DFT results

| formula | symmetry | case | theory | remark | result |
|---|---|---|---|---|---|
| InP (F-43m) at a substitutional Si doping level of 3.1×10²⁰ cm⁻³ (In-site dopant fraction x = 1.56%) | - | periodically arranged neutral impurities, cell dimensions from r2SCAN+rVV10 for the undoped crystal, no spin-orbit interaction | TASK on r2SCAN geometries | not checked against measurements | number of free electrons donated by each dopant atom 1 |
| reaction Ti(CH2)(CH3)Cp2* → Ti(CH3)Cp2* + CH2* on Si-terminated C54-TiSi2(111) | - | - | harmonic transition-state theory on RPBE//rev-vdW-DF2 | - | log10 of the rate constant of the forward reaction in s⁻¹ at 200 °C 4.1; log10 of the rate constant of the forward reaction in s⁻¹ at 300 °C 5.6; log10 of the rate constant of the forward reaction in s⁻¹ at 400 °C 6.6; log10 of the reverse reaction rate per site in s⁻¹ at unit coverages and 300 °C 7.2 |
| the aqueous cleavage of the Si-N bond of Si(OH)3-N(SiH3)2 (a cluster model of silicon nitride) by H3PO4 | - | 3 further explicit waters, etchant at 1 mol/L, associative path | LC-ωPBE-D3(BJ)/SMD//B3LYP-D4 | this method missed its lab check | Gibbs free energy of the reactant complex relative to the separated reactants at 25 °C 33.0 kJ/mol; ΔG of TS1 for Si-O bond formation at 25 °C with respect to the separate reactants 75.2 kJ/mol; Gibbs free energy of the intermediate (adduct) relative to the separated reactants at 25 °C 31.2 kJ/mol; Gibbs free energy of TS2 (Si–N bond cleavage) relative to the separated reactants at 25 °C 34.8 kJ/mol; ΔG_PC relative to isolated reactants (T = 25 °C) -4.2 kJ/mol |
| amorphous InGaZnO4 quenched at 3 K/ps | - | O atom (bonded to 1 In and 2 Ga; 2.70 Å from the defect) at interstitial H (charge -1; as a hydroxyl; nearest metals Ga at 2.3 Å, Zn at 2.5 Å, Zn at 2.6 Å, In at 3.0 Å and Zn at 3.1 Å) | r²SCAN | such values missed their lab check; a learned potential made the glass; it may ionize in a larger cell; metals trap two of the electrons, and in HSE06 such forms are almost never as stable as charge +1 | ¹⁷O NMR quadrupolar coupling parameter C_Q 5.89 MHz; EFG asymmetry parameter η 0.36 |
| O-transfer step from adsorbed CH3O to the Mo(111) surface, CH3O* → CH3* + O* | - | - | RPBE//rev-vdW-DF2 | - | activation barrier relative to the adsorbed reactant 1.34 eV |
| W (wolfram) | - | Co-vacancy complex (V_W–Co_W), most stable configuration on the diffusion path | r²SCAN | the same calculation in PBEsol missed its lab check | relaxation volume -8.8 Å3 |
| substitutional As impurity at a lattice site 5.2 Å beneath the (110) surface of Rh | - | - | rev-vdW-DF2 | this method missed its lab check on pure metals | substitutional incorporation energy (As source: gaseous AsH3 minus 3/2 H2, Rh sink: crystalline Rh) -0.94 eV |
| zinc-blende boron monophosphide | - | Sn substitutional on B (Sn_B), chemical potentials referenced to the elemental phases | r2SCAN with HSE06 band edges | not converged with the cell's size; not checked against measurements | defect formation energy at mid-gap 4.98 eV; equilibrium charge state for a mid-gap Fermi level 1 e |
| α-quartz silicon(IV) oxide | P3221, trigonal | H-As pair (H_i–As_Si), charge 0, C1 symmetry, local vibrational mode: the highest of 4, mainly a stretch of O-H | r²SCAN | - | harmonic vibrational frequency 3581 cm-1; harmonic wavenumber with deuterium substituted for the hydrogen atom of the defect 2610 cm-1; ¹⁸O-labelled mode wavenumber in the harmonic approximation (label replacing one ¹⁶O at 0.97 Å from the H of the defect) 3569 cm-1 |
| Os grown pseudomorphically on Rh(111) | - | - | rev-vdW-DF2 | the same calculation in r2SCAN+rVV10 missed its lab check on wetting | layer 1 addition energy per atom, relative to the equilibrium bulk metal (negative: wets) 0.42 eV; differential formation energy per atom of monolayer 2 (reference: unstrained bulk metal) -0.07 eV; differential formation energy per atom of monolayer 3 (reference: unstrained bulk metal) 0.03 eV; change in surface energy on adding the first monolayer, relative to the bulk metal 1.08 J/m2; average energy per atom to desorb the whole first monolayer as free atoms 8.29 eV; energy per atom for the first ML to go subsurface, under the outermost substrate layer -0.40 eV |
| initially clean MgO(100) with 5.7 adsorbed HBr molecules per nm² | - | removal of one surface atom as H2O(g), surface area of 1.41 nm² per cell | r2SCAN+rVV10 | not checked against measurements; a rebuilt layer, which a real surface needn't reach; an upper bound | energy cost of removal at the easiest site found, with any ligands abstracted from the surface 2.07 eV |
| the reaction Al(CH3)2Cl* + Ti(CH3)Cl3* → Al(CH3)2Cl2* + Ti(CH3)Cl2* on Al-terminated γ-TiAl(110) | - | - | RPBE//rev-vdW-DF2 | the saddle is only one stage's, and another may be higher; DFT didn't follow the whole path | activation energy relative to the separately adsorbed reactants 0.69 eV |
| Ge–O bond cleavage in GeH(GeH3)2–OH (germanium cluster model) by HCl in aqueous solution | - | extra explicit H2O: 3, etchant: 1 mol/L, preassociated, mechanism: associative | ωB97M-V/C-PCM//B3LYP-D4 | this method missed its lab check | Gibbs free energy of the reactant complex relative to the separated reactants at 25 °C 12.7 kJ/mol; first transition-state Gibbs energy referenced to infinitely separated reactants (germanium–chlorine bond formation and 2 hydrogen transfers, 25 °C) 18.9 kJ/mol; Gibbs free energy of the intermediate (adduct) relative to the separated reactants at 25 °C -13.5 kJ/mol; ΔG_PC relative to isolated reactants (T = 25 °C) -13.2 kJ/mol |
| In-Ga-Zn oxide (amorphous, 10:1:1 metal atomic ratio) | - | In atom (bonded to 6 O; 2.89 Å from the defect) at interstitial H (charge +1; as a hydroxyl; nearest metals In at 2.5 Å, In at 2.6 Å, In at 2.6 Å, In at 2.9 Å and In at 3.1 Å) | LAK on r2SCAN geometries | such values missed their lab check, which had only other elements; a learned potential made the glass | C_Q(¹¹⁵In) 312 MHz |
| InP (F-43m) with Te on 3.7% of the P sites (7.3×10²⁰ cm⁻³) | - | periodic array of neutral dopants, at the undoped r2SCAN+rVV10 lattice, no spin-orbit coupling | TASK on r2SCAN geometries | the same calculation in HSE06 missed its lab check; the sampled k-points may miss some valleys | increase in the absorption threshold energy on adding the same number of electrons to the undoped host in jellium 0.815 eV; Drude effective mass of the pure host with as many conduction electrons on a homogeneous positive background 0.287 m₀; bare plasma energy of the jellium-doped host at the same electron density 1.87 eV |
| an isolated pair of neutral K and Re atoms | - | lowest electronic state found, head-on collision, by centre-of-mass energy | scalar-relativistic CCSD(T) | not checked against measurements | distance of closest approach at 300 eV 0.843 angstrom; distance of closest approach at 1000 eV 0.609 angstrom |